Simulation summary

Compound  Symmetry  Theory  Remark  Net magnetic moment [μB/atom]
Sc2RuRh  Fm-3m  r2SCAN+rVV10  -  0.0
μ-Ta7Ni6  -  DFT-r2SCAN  -  0.0
Rh2CdGe  P4/mmm  DFT-r2SCAN  -  0.0
Sc2RuGa8  P4/mmm  DFT-r2SCAN  -  0.0
Bi7NbAs8S24  P1  r2SCAN+rVV10  -  0.0
Ba2Sn  Pnma  r2SCAN+rVV10  -  0.0
Ba7Sr8CaO16  R-3m  r2SCAN0  -  0.0
SrGaAlSe4  P4/nbm  DFT-r2SCAN  -  0.0
Sr2CdAs2  Cmc21  HSE06+D3  -  0.0
CaSnSe2  I41/amd  r2SCAN+rVV10  -  0.0
CdCl2-type NiCl2  R-3m  r2SCAN+rVV10  -  0.0
K3In2Te4  P1  r2SCAN+rVV10  -  0.0
Co9Si4  I4/mcm  DFT-r2SCAN  the magnetic order is undecided  0.7
LaNiSb  P63/mmc  vdW-DF-cx  -  0.0
Ca6RuO7(OH)  I4mm  DFT-r2SCAN  -  0.0
anhydrous carnotite (KUVO6)  -  DFT-r2SCAN  -  0.0
Zr24W7N48Se  Cm  DFT-r2SCAN  -  0.0
Sm11Y5O24  P1  DFT-r2SCAN  4f moments left out  0.0
Sr3La4O9  R3  DFT-HSE06  -  0.0
PtBiSb  P213  DFT-PBEsol  -  0.0
Sc2S  P4/nmm  DFT-PBEsol  -  0.0
antiperovskite Mn3NiN  Pm-3m  DFT-r2SCAN  -  0.0
KCa7V8O16  C2  DFT-HSE06  -  0.2
Ag2HgSiSeS3  Cm  DFT-HSE06  -  0.0